Calculated properties

| Formula | Space group | System | Functional | Remark | Defect formation enthalpy ΔH<sub>f</sub> [eV] |
|---|---|---|---|---|---|
| Ni<sub>2</sub>SnSb | P-6m2, no. 187 | neutral Sn-site vacancy, 32-atom host supercell, chemical potentials taken from the elemental phases | r²SCAN | - | 2.50 |
| MoCoNi<sub>2</sub> | I4/mmm, no. 139 | neutral Co-site vacancy, 36-atom host supercell, chemical potentials taken from the elemental phases | r2SCAN+rVV10 | doubtful: it includes the strain energy of another functional's geometry | 1.16 |
| MnNiSe2 | P-3m1 | neutral Ar interstitial, 36-atom cell, from the pure elements | PBEsol | - | 5.19 |
| Ir<sub>2</sub>Al<sub>3</sub> | P-3m1, no. 164 | neutral Al antisite on the Ir site, in the aluminum-rich limit, using a cell of 45 atoms | HSE06 | doubtful: it includes the strain energy of another functional's geometry | -1.70 |
| Y<sub>3</sub>Se<sub>2</sub> | R-3m, no. 166 | neutral Y-site vacancy (3-fold site), in the yttrium-rich limit, using a cell of 35 atoms | rMS-RPBEl | doubtful: it includes the strain energy of another functional's geometry | 1.92 |
| Ca<sub>2</sub>Ir<sub>3</sub>ZnGa<sub>4</sub> | P-4m2, no. 115 | neutral Ir antisite on the Ca site, 30-atom host supercell, chemical potentials taken from the elemental phases | PET-OMat-S (machine-learned potential) | - | 3.35 |
| HfRh<sub>2</sub>Zn | P4/mmm, no. 123 | neutral C interstitial, 32-atom host supercell, chemical potentials taken from the elemental phases | r2SCAN+SOC | doubtful: it includes the strain energy of another functional's geometry | 3.13 |
| Hf<sub>3</sub>Ti<sub>2</sub>Se<sub>9</sub>Te | P3m1, no. 156 | neutral H interstitial, 45-atom host supercell, chemical potentials taken from the elemental phases | rVV10 | - | 0.78 |
| Mg6ZnAl | P3m1 | neutral Zn-on-Mg antisite (site 2 of 2), 72-atom cell, from the pure elements | HSE06 | doubtful: it includes the strain energy of another functional's geometry | 0.01 |
| TaW<sub>3</sub>Se<sub>6</sub>Te<sub>2</sub> | P-6m2, no. 187 | neutral Te-site vacancy, 36-atom host supercell, chemical potentials taken from the elemental phases | LDA | doubtful: it includes the strain energy of another functional's geometry | 2.62 |
| YSc<sub>2</sub>InN | P4/mmm, no. 123 | neutral H interstitial, 30-atom host supercell, chemical potentials taken from the elemental phases | r2SCAN+SOC | - | 0.11 |
| LaYPS | R3m, no. 160 | neutral Y-site vacancy, 52-atom host supercell, chemical potentials taken from the elemental phases | HSE06 | doubtful: it includes the strain energy of another functional's geometry | 3.81 |
| La<sub>4</sub>GeAsS<sub>2</sub> | P2/m, no. 10 | neutral Ge antisite on the As site, 32-atom host supercell, chemical potentials taken from the elemental phases | HSE06 | doubtful: it includes the strain energy of another functional's geometry | 1.84 |
| RhNiAuIn | F-43m, no. 216 | neutral Au-site vacancy, 32-atom host supercell, chemical potentials taken from the elemental phases | PBEsol | - | 1.66 |
| Pd<sub>5</sub>Ag<sub>2</sub>Bi | C2/m, no. 12 | neutral Ag antisite on the Pd site (next to 4 Ag, 2 Bi and 6 Pd), 32-atom host supercell, chemical potentials taken from the elemental phases | HSE06 | doubtful: it includes the strain energy of another functional's geometry | 0.51 |
| Ba<sub>2</sub>Cd<sub>2</sub>Sb<sub>3</sub> | C2/m, no. 12 | neutral Ba-site vacancy (10-fold site), 28-atom host supercell, chemical potentials taken from the elemental phases | HSE06 | doubtful: it includes the strain energy of another functional's geometry | 4.48 |
| Na<sub>2</sub>PbMnCl<sub>6</sub> | R3, no. 146 | neutral Mn antisite on the Cl site (site 2 of 2), 30-atom host supercell, chemical potentials taken from the elemental phases | r²SCAN | - | 5.16 |
| ZrTi<sub>3</sub>N<sub>2</sub> | Amm2, no. 38 | neutral Ti antisite on the Zr site, 24-atom host supercell, chemical potentials taken from the elemental phases | MACE-MPA-0 (machine-learned potential) | - | -0.17 |
| ZrTa2WC4 | I-4m2 | neutral W vacancy, 32-atom cell, from the pure elements | rSCAN | doubtful: it includes the strain energy of another functional's geometry | 2.39 |
| Si5GeSn4 | Imm2 | neutral Sn vacancy (site 3 of 4), 30-atom cell, from the pure elements | HSE06 | doubtful: it includes the strain energy of another functional's geometry | 3.66 |
| Sr<sub>2</sub>MnFeO<sub>6</sub> | P4/mmm, no. 123 | neutral Mn antisite on the Fe site, 40-atom host supercell, chemical potentials taken from the elemental phases | PBEsol | - | -1.08 |
| Ti<sub>5</sub>Hf<sub>2</sub>C<sub>2</sub>N<sub>5</sub> | P-1, no. 2 | neutral N-site vacancy (next to 6 Ti), 28-atom host supercell, chemical potentials taken from the elemental phases | MACE-MPA-0 (machine-learned potential) | - | 3.27 |
| La<sub>2</sub>MnIr<sub>3</sub> | R-3m, no. 166 | neutral La antisite on the Mn site, 24-atom host supercell, chemical potentials taken from the elemental phases | MACE-MPA-0 (machine-learned potential) | - | 1.34 |
| Ag<sub>2</sub>CdSnS<sub>4</sub> | Pm, no. 6 | neutral native Ag interstitial, 32-atom host supercell, chemical potentials taken from the elemental phases | LDA | - | 0.68 |